DFT results

[DFT-r2SCAN] Pb₃CdSSe₃ [P4mm, No. 99], +1% biaxial strain in the (001) plane: calculated direct gap Eg,dir = 0.625 eV
[DFT-r2SCAN] Ti3C2N [Immm], at 3 GPa: calculated bandgap = 0.00 eV
[PBEsol+SOC] RhCo₃Ag₃Pt intermetallic [P4̄m2, No. 115]: magnetic moment = 0.83 μ_B/atom
[DFT-r2SCAN] Pb₃Sn₃S₂Te₄ [P4mm, No. 99]: E_form = -0.39 eV/atom
[rSCAN] B5AlN4P2 [R3], -0.5% biaxial strain in the (0001) plane: direction-averaged hole mass mh (harmonic mean) = 0.798 mₑ, E(ε) − E(0) = 1.014 meV per atom, direction-averaged in-plane stress σip (positive for tension) = -3.453 GPa
[DFT-HSE06] MgZn₄SSe₄ [I4̄m2, No. 119]: calculated bandgap = 2.83 eV
[optB88-vdW] U₂Zr intermetallic [P6/mmm, No. 191]: calculated bandgap = 0.00 eV
[OFR2] CoIn2TiO6 [R3]: maximum site-projected spin moment = 2.565 μB
[rVV10] CIn₄Cl₆O [R3m, No. 160], at 1 GPa: cell volume per atom = 26.3 Å3/atom
[r²SCAN+D3(BJ)] HfTiSnS₆ (hafnium titanium tin sulfide) [R3̄, No. 148], +2.25% uniaxial strain along [11-20]: E(ε) − E(0) = 3.776 meV per atom, uniaxial stress (tension positive) = 2.565 GPa
[vdW-DF2] LaPt₂Zn₂ intermetallic [I4/mmm, No. 139]: D(E) averaged from about 0.2 eV below to about 0.2 eV above EF = 0.459 states/eV per atom, GH = 22.46 GPa, polycrystalline Young's modulus (Hill) = 62.17 GPa, elastic stiffness coefficient c11 = 117.8 GPa, elastic stiffness coefficient c12 = 63.93 GPa, elastic stiffness coefficient c13 = 80.55 GPa
[PET-OMat-S (machine-learned potential)] Ti₂MoSi₂ (titanium molybdenum silicide) [P4/mbm, No. 127]: elastic stiffness coefficient c44 = 121.3 GPa, Voigt-Reuss-Hill Poisson ratio ν_VRH = 0.236, aggregate compressional wave velocity VP = 7.604 km s⁻¹, polycrystalline transverse sound velocity = 4.468 km s⁻¹, ΘD (elastic) = 599.4 K
[DFT-r2SCAN] BaTeH₆ [C2, No. 5] (remark: without LO-TO splitting): highest-frequency Γ mode without LO–TO splitting = 1855 cm^-1
[DFT-r2SCAN] W₂CoNiSi₂ (tungsten cobalt nickel silicide) [R3̄m, No. 166]: calculated density = 10.31 g/cm³, avg. NN distance rNN = 2.411 angstrom, cell parameter a = 3.982 angstrom, lattice constant c = 19.06 angstrom, mean bond length between the W site and its 10 nearest neighbours = 2.642 angstrom
[DFT-PBEsol] HfSn₂GeO₈ [Cmmm, No. 65]: bulk elastic modulus = 207 GPa
[DFT-HSE06] Be₂Si₂PAs₃ [C2, No. 5]: energy at which optical absorption first reaches 10 per micrometre = 3.604 eV, optical reflectance for 589 nm light = 26.99 %, refractive index at a wavelength of 589 nm = 3.162, optical extinction coefficient at a wavelength of 589 nm = 0.001, refractive index at a wavelength of 193 nm = 2.235, optical extinction coefficient at a wavelength of 193 nm = 2.994
[mBJ] Ba₂TlNbO₆ (barium thallium niobium oxide) [R3̄, No. 148], -0.8% uniaxial strain along [0001]: calculated bandgap = 3.18 eV
[rev-vdW-DF2] VSb₃S₈ [R3̄m, No. 166], on the lattice of VSb3Se8: D(E) averaged from about 0.4 eV below to about 0.4 eV above EF = 0.422 states/eV per atom, degree of spin polarisation around EF = 1.66 %, maximum site-projected spin moment = 0.392 μB
[MS1] MoCoPd₂ intermetallic [P4/mmm, No. 123]: magnetic moment = 0.59 μ_B/atom
[DFT-r2SCAN] Sr₂RuZnO₆ (strontium ruthenium zinc oxide) [I4/m, No. 87]: magnetic moment = 0.20 μ_B/atom
[DFT-r2SCAN] Pb₇STe₆ [C2/m, No. 12] (remark: doubtful): electron band mass = 0.22 mₑ
[G0W0+BSE] Mg₃S₂Se [P6₃mc, No. 186], at 2 GPa: optical reflectance for 589 nm light = 12.62 %, refractive index at a wavelength of 589 nm = 2.102
[DFT-HSE06] Ag2MnSiS4 [I-42m], spins up-up-down: calculated bandgap = 2.53 eV
[DFT-r2SCAN] Ti4InPbN2 [P-6m2], -3.6% biaxial strain in the (0001) plane: D(E) averaged from about 0.2 eV below to about 0.2 eV above EF = 0.523 states/eV per atom, E(ε) − E(0) = 19.01 meV per atom, direction-averaged in-plane stress σip (positive for tension) = -6.593 GPa